First-principles data

| formula | space group | theory | remark | result |
|---|---|---|---|---|
| KAs4O6Br | P6/mmm | r²SCAN+SOC | - | valence spin splitting 0.00 meV; valence spin splitting coefficient α 0.00 eV Å; conduction spin splitting 0.00 meV; conduction spin splitting coefficient α 0.00 eV Å |
| C26H24Cl6Ga2P2 | P-1 | r²SCAN+rVV10 | - | volume 12 Å³/atom |
| Zr5CuIn3 | P-62m | DFT-r2SCAN | - | shear modulus 50.5 GPa; Young's modulus 131 GPa; Poisson ratio 0.29; density 7.43 g/cm³; hydrostatic bulk modulus 105 GPa; universal anisotropy index 0.23 |
| BaRu2O8 | C2/m | DFT-HSE06 | - | mean electron mass 2.90 m_e |
| CdMn2Br6 | C2/m | DFT-HSE06 | - | theoretical band gap 4.0 eV |
| V4Mn3Co | Pmmm | DFT-r2SCAN | metallic, and in good metals electrons carry most of the heat | bulk over shear modulus 1.01; longitudinal sound speed 5.62 km/s; transverse sound speed 3.67 km/s; mean sound speed 4.02 km/s; Debye temperature 514 K; minimum lattice thermal conductivity 1.3 W/(m K) |
| Na4CoPd3O8 | C2/m | r²SCAN+U | - | electron density of states mass 0.64 m_e; effective density of conduction states at 300 K 1.3e+19 per cm³; distance to the next conduction band of its spin 0.75 eV; distance to the conduction bottom of the other spin 0.59 eV; hole mass 2.6 m_e; hole density of states mass 2.4 m_e |
| La6CoRu2 | P2_1/c | DFT-r2SCAN | - | plasma frequency 1.97 eV; rms Fermi velocity 2.32 ×10⁵ m/s; resistivity times mean free path 32.0 ×10⁻¹⁶ Ω m²; lowest plasma frequency 1.76 eV; highest plasma frequency 2.14 eV; resistivity times mean free path along best axis 28.0 ×10⁻¹⁶ Ω m² |
| Pd3Pt3Zn | P6_3/m | DFT-r2SCAN | - | sizes of spin moments (with spin-orbit coupling, Pd) 0.00 μB; sizes of spin moments (with spin-orbit coupling, Pt) 0.00 μB; net spin moment (with spin-orbit coupling) 0.00 μB per formula unit |
| DyNi4P2 | P4_2/mnm | DFT-r2SCAN | - | interband ε2 (3 eV) 9.8; interband ε2 (5 eV) 8.0 |
| RbKReH9 | Pnma | DFT-r2SCAN | - | electron mass (along c) 3.1 m_e; electron mass (along b) 4.7 m_e; electron mass (along a) 4.8 m_e |
| MgIn2Sn3 | Cmmm | DFT-r2SCAN | - | reflectance (450 nm) 79 %; reflectance (550 nm) 80 %; reflectance (633 nm) 81 %; reflectance (650 nm) 80 % |
| NaUBr4 | C2/m | r²SCAN+rVV10 | - | mean Bader basin volume (Na) 9.7 Å³; mean Bader basin volume (U) 22.6 Å³; mean Bader basin volume (Br) 41.2 Å³ |
| C6H14F4N2O2Zr | P-1 | r²SCAN+rVV10 | - | electrons per atom (filled shells, N 2p) 2.8; band centre from the valence band top (filled shells, N 2p) -3.93 eV; electrons per atom (filled shells, H 1s) 0.7; band centre from the valence band top (filled shells, H 1s) -4.60 eV; electrons per atom (filled shells, Zr 4d) 1.5; band centre from the valence band top (filled shells, Zr 4d) -4.00 eV |
| C10H20CdN10O10 | P-1 | r²SCAN+rVV10 | - | elastic constant (C11) 23.5 GPa; elastic constant (C12) 13.2 GPa; elastic constant (C13) 12.2 GPa; elastic constant (C22) 53.3 GPa; elastic constant (C23) 33.9 GPa; elastic constant (C33) 71.9 GPa |
| Bi2CuPtO6 | P2_1/c | DFT-r2SCAN | - | nearest neighbours (Cu–O) 1.94 Å; nearest neighbours (Pt–O) 2.02 Å; nearest neighbours (Bi–O) 2.24 Å |
| Sc2TeS2 | Immm | r²SCAN+rVV10 | - | field gradient Vzz (S) 0.50 ×10²¹ V/m²; field gradient's asymmetry (S) 0.44; quadrupole coupling size (S) 0.845 MHz; highest NQR line (S) 0.436 MHz |
| MgTeF6 | R-3 | DFT-r2SCAN | - | bulk modulus 18 GPa |
| PrCuAl | P-62m | DFT-r2SCAN | - | bulk modulus 73 GPa |
| K2Zn2O3 | P21/c | DFT-r2SCAN | - | mean Bader charge (K) 0.81 e; mean Bader charge (Zn) 1.22 e; mean Bader charge (O) -1.35 e |
| Cs2MgZn3F12 | R-3m | DFT-HSE06 | - | theoretical gap of one spin 8.31 eV |
| SnTaS4 | C2/m | r²SCAN+rVV10 | - | elastic constant (C46) -16.4 GPa |
| SrMgZn | P2_1/c | DFT-r2SCAN | - | colour CIELAB (L*) 87; colour CIELAB (a*) 0.00; colour CIELAB (b*) 5; colour CIELAB (C*) 5 |
| La2ScPd3Sn4 | P-4m2 | DFT-r2SCAN | - | permittivity at 633 nm (ε1) 0.82; permittivity at 633 nm (ε2) 15 |